{"formula": "wurtzite GaN", "sg": "P6_3mc", "case": "O-on-N substitution adjacent to a F-on-N substitution (O_{N}–F_{N}), charge +1", "xc": "r²SCAN", "remark": "such values missed their lab check", "initial-state N 1s binding-energy shift from the perfect crystal (one atom 3.4 Å from the defect's centre) [eV]": 0.58, "initial-state N 1s binding-energy shift from the perfect crystal (one atom 3.5 Å from the defect's centre) [eV]": 0.58, "initial-state N 1s binding-energy shift from the perfect crystal (mean over 2 atoms 4.0 Å from the defect's centre) [eV]": 0.33, "initial-state N 1s binding-energy shift from the perfect crystal (mean over 2 atoms 4.4 Å from the defect's centre) [eV]": 0.34, "initial-state N 1s binding-energy shift from the perfect crystal (one atom 4.9 Å from the defect's centre) [eV]": 0.36}
{"formula": "beta-Si3N4", "sg": "P6_3/m", "case": "Al-on-Si substitution (Al_{Si}), charge -1", "xc": "r²SCAN", "remark": "such values missed their lab check", "initial-state N 1s binding-energy shift from the perfect crystal (mean over 4 atoms 1.8 Å from the defect's centre) [eV]": -1.40, "initial-state N 1s binding-energy shift from the perfect crystal (one atom 3.1 Å from the defect's centre) [eV]": -0.45, "initial-state N 1s binding-energy shift from the perfect crystal (one atom 3.3 Å from the defect's centre) [eV]": -0.49, "initial-state N 1s binding-energy shift from the perfect crystal (one atom 3.4 Å from the defect's centre) [eV]": -0.46}